First-principles data

When a neutral vacant Y site in trigonal Y2CI2 (P-3m1, trigonal) (45-atom simulation cell) is calculated with r²SCAN+D3(BJ), the net spin moment of the cell is 3 μB.

When a neutral vacant Ga site in monoclinic GaAuSe2 (Cc, monoclinic) (32-atom simulation cell) is calculated with r2SCAN (remark: doubtful: the moment doesn't fit the electron count, so bands are partly filled on this k-mesh), the net spin moment of the cell is 0.776 μB and the largest spin moment on one atom is 0.183 μB.

When As at the Se position (site 1 of 2) in monoclinic Ga2Ag2Se3Po (C2, monoclinic) (1/12 substitution) is calculated with PBEsol (remark: doubtful), the net spin moment of the cell is 0.236 μB and the largest spin moment on one atom is 0.051 μB.

When Se at the P position (site 5 of 7) in rhombohedral Al5Ga2P7 (R3m, rhombohedral) (1/21 substitution) is calculated with N12 (remark: doubtful), the net spin moment of the cell is 0.139 μB and the largest spin moment on one atom is 0.002 μB.

We ran rev-vdW-DF2 on Re at the Ga position in hexagonal gallium monosulfide (1/16 substitution) (remark: doubtful: the moment doesn't fit the electron count, so bands are partly filled on this k-mesh) and found that its net spin moment of the cell is 1.124 μB and its largest spin moment on one atom is 0.716 μB.

We ran r2SCAN on V substituting for Zr in ZrGeO4 (I41/a) (1 in 8) and found that its net spin moment of the cell is 1 μB and its largest spin moment on one atom is 0.977 μB.

We ran PBEsol on a neutral Tl interstitial in Tl3CoCl5 (I4/mcm) (36-atom cell) (remark: doubtful: it relaxed to a cell whose proportions differ from the given one's by over 8%) and found that its net spin moment of the cell is 11 μB and its largest spin moment on one atom is 2.233 μB.

We ran r2SCAN on Co substituting for Pt (site 2 of 2) in FePt3 (P4/mmm) (1 in 24) (remark: doubtful) and found that its net spin moment of the cell is 2.68 μB.

When a neutral vacant S site (next to 2 Ba and 4 Sr) in orthorhombic ordered Ba0.25Sr0.75S (Cmmm, orthorhombic) (48-atom simulation cell) is calculated with PBEsol+D3 (remark: doubtful), the net spin moment of the cell is 0.000 μB.

When N at the O position (next to 1 Mg, 2 Sn and 1 Zn) in monoclinic ordered Mg0.5Zn1.5SnO4 (C2/m, monoclinic) (1/16 substitution) is calculated with PBEsol+D3, the net spin moment of the cell is 0.995 μB and the largest spin moment on one atom is 0.709 μB.

When Ce at the Ca position in monoclinic calcium monoaluminate (CaAl2O4) (P21/m, monoclinic) (1/4 substitution) is calculated with PBEsol, the net spin moment of the cell is 2 μB and the largest spin moment on one atom is 1.107 μB.

We ran HLE16 on O at the F position in orthorhombic K5H4F (Immm, orthorhombic) (1/5 substitution) and found that its net spin moment of the cell is 0.992 μB and its largest spin moment on one atom is 0.822 μB.

We ran PBEsol on Si at the N position in orthorhombic CsC2N2I3 (Pmmn, orthorhombic) (1/8 substitution) and found that its net spin moment of the cell is 1 μB and its largest spin moment on one atom is 0.266 μB.

We ran LDA on a neutral vacant Br site (next to 3 Cd) in rhombohedral MnCdBr4 (R-3m, rhombohedral) (24-atom simulation cell) (remark: doubtful: the moment doesn't fit the electron count, so bands are partly filled on this k-mesh) and found that its net spin moment of the cell is 20.56 μB and its largest spin moment on one atom is 4.336 μB.

When a neutral Al-on-P antisite (site 3 of 3) in Ga5AlP3Sb3 (Pmm2) (24-atom cell) is calculated with PBEsol (remark: doubtful), the net spin moment of the cell is 0.397 μB and the largest spin moment on one atom is 0.068 μB.

When Sb at the Ti position in tetragonal strontium titanium trioxide (1/8 substitution) is calculated with PBEsol (remark: doubtful), the net spin moment of the cell is 0.266 μB and the largest spin moment on one atom is 0.048 μB.

When a neutral Ni-on-Cu antisite (site 3 of 3) in CoNi3Cu4 (Cmm2) (32-atom cell) is calculated with r2SCAN (remark: doubtful), the net spin moment of the cell is 14.45 μB.

When Ir at the Si position in zinc metasilicate ilmenite (1/8 substitution) is calculated with r²SCAN0, the net spin moment of the cell is 1 μB and the largest spin moment on one atom is 0.545 μB.

When a neutral vacant Ta site in cubic CoFeTaTi (F-43m, cubic) (32-atom simulation cell) is calculated with PBEsol (remark: doubtful), the net spin moment of the cell is 10.27 μB.

We ran r2SCAN on Cr at the Bi position in hexagonal Bi2Si3O9 (P63/m, hexagonal) (1/4 substitution) and found that its net spin moment of the cell is 3 μB and its largest spin moment on one atom is 2.477 μB.

We ran r2SCAN on Si at the P position (site 2 of 2) in rhombohedral Al7P2As3Sb2 (R3m, rhombohedral) (1/8 substitution) (remark: doubtful: the moment doesn't fit the electron count, so bands are partly filled on this k-mesh) and found that its net spin moment of the cell is 0.556 μB and its largest spin moment on one atom is 0.050 μB.

We ran TM on a neutral Mo-on-S antisite (site 2 of 3) in Mo3VS6Se2 (P-6m2) (36-atom cell) (remark: doubtful: the moment doesn't fit the electron count, so bands are partly filled on this k-mesh) and found that its net spin moment of the cell is 4.731 μB and its largest spin moment on one atom is 1.692 μB.

We ran r²SCAN+rVV10 on Cr at the Zn position in hexagonal zinc telluride (P63mc, hexagonal) (1/18 substitution) and found that its net spin moment of the cell is 4 μB and its largest spin moment on one atom is 3.813 μB.

We ran optB88-vdW on a neutral Po antisite on the Sc site in orthorhombic ScPoBr (Pmmn, orthorhombic) (24-atom simulation cell) (remark: doubtful) and found that its net spin moment of the cell is 0.333 μB and its largest spin moment on one atom is 0.123 μB.

We ran r2SCAN on Se substituting for Cl (next to 2 Mn) in Fr2MnCl4 (I4/mmm) (1 in 16) (remark: doubtful) and found that its net spin moment of the cell is 0.000 μB and its largest spin moment on one atom is 4.467 μB.

When Sn at the Cu position in orthorhombic copper metagermanate (1/6 substitution) is calculated with r2SCAN (remark: not the ground state; doubtful: the moment doesn't fit the electron count, so bands are partly filled on this k-mesh), the net spin moment of the cell is 3.167 μB and the largest spin moment on one atom is 0.554 μB.

When Se at the vanadium position in zircon-type scandium orthovanadate (I41/amd, tetragonal) (1/6 substitution) is calculated with WC (remark: doubtful: the k-mesh, or the interpolation on it, may be too coarse), the net spin moment of the cell is 0.111 μB and the largest spin moment on one atom is 0.016 μB.

We ran optB88-vdW on a neutral Zr vacancy (site 2 of 2) in ZrO2 (C2/m) (36-atom cell) and found that its net spin moment of the cell is 4.001 μB and its largest spin moment on one atom is 0.624 μB.

When a neutral vacant Ga site (site 4 of 5) in monoclinic ordered In0.375Ga0.625N (Pm, monoclinic) (32-atom simulation cell) is calculated with PBEsol (remark: doubtful: the moment doesn't fit the electron count, so bands are partly filled on this k-mesh), the net spin moment of the cell is 2.625 μB and the largest spin moment on one atom is 0.502 μB.

When a neutral Cd vacancy (site 2 of 3) in MgCd6ZnSe8 (P-42m) (32-atom cell) is calculated with r2SCAN (remark: doubtful: the moment doesn't fit the electron count, so bands are partly filled on this k-mesh), the net spin moment of the cell is 1.725 μB and the largest spin moment on one atom is 0.259 μB.

When vanadium at the Ga position in gallium monoarsenide (GaAs) (1/16 substitution) is calculated with PBEsol, the net spin moment of the cell is 2 μB and the largest spin moment on one atom is 1.792 μB.

When Cd substituting for Mn in CsMnTe2 (P-1) (1 in 8) is calculated with r²SCAN+rVV10 (remark: doubtful: the moment doesn't fit the electron count, so bands are partly filled on this k-mesh), the net spin moment of the cell is 3.833 μB and the largest spin moment on one atom is 4.102 μB.